DFT results

r2SCAN run on V2WMo (Fm-3m), (110) surface finished: work function = 4.78 eV
PBEsol run on tetragonal LaMnSi (P4/nmm) finished: density = 6.23 g cm⁻³, energy relative to the most stable decomposition products = 45 meV per atom, total density of states (TDOS) at E_F = 0.76 per eV per atom
r2SCAN+rVV10 run on tetragonal HgZnTe2 (I-42d) finished: net spin moment = 0.00 μ_B/atom
HSE06 run on rhombohedral BaSr2V2O8 (R-3m) finished: calculated VBM–CBM gap = 5.32 eV
r2SCAN run on Y3MgZn4 (P4/mmm) finished: E_form = -0.32 eV/atom
r2SCAN run on tetragonal Mg2Ir5B2As (P4/mbm) finished: modulus of rigidity = 100 GPa, E-modulus = 262 GPa
HSE06 run on triclinic Bi25GaO39 (P1) finished: calculated fundamental gap including spin–orbit effects = 3.26 eV, density = 9.00 g cm⁻³, energy relative to the most stable decomposition products = 12 meV per atom
r2SCAN run on orthorhombic BiIn2Te3 (Immm), (010) slab finished: work function = 4.30 eV
r2SCAN+rVV10 run on orthorhombic Gd2Hg (Pnma) finished: net spin moment = 0.00 μ_B/atom
r2SCAN run on orthorhombic CeRu2B (Pnma) finished: density = 9.62 g cm⁻³, energy relative to the most stable decomposition products = 78 meV per atom, cohesive energy of the solid = 6.14 eV/atom, total density of states (TDOS) at E_F = 0.68 per eV per atom
r2SCAN run on LaZn5 (P6/mmm) finished: density = 7.23 g cm⁻³, energy relative to the most stable decomposition products = 1 meV per atom, cohesive energy of the solid = 2.22 eV/atom, total density of states (TDOS) at E_F = 0.34 per eV per atom
r2SCAN run on tetragonal BaC2 (I4/mmm) finished: E_form = -0.09 eV/atom [expt.: formation enthalpy = -18 kcal/mol (298 K)]
r2SCAN run on orthorhombic Hf2BN (Cmcm), single bromine impurity atom finished: solution energy of Br on the N site = 3.25 eV, ΔH_sol(Br on N site) at saturation = 5.55 eV, misfit volume of substitutional bromine on the nitrogen sublattice = 15.7 Å3
r2SCAN+U+rVV10 run on monoclinic NiO(OH) (Cm), (100) slab finished: surface energy γ = 0.71 J/m^2
r2SCAN run on trigonal TiTa2C3 (P-3m1) finished: V/N = 10.8 Å3/atom
PBEsol run on MnFe3Si4 (R3) (remark: the magnetic order is undecided) finished: net spin moment = 0.11 μ_B/atom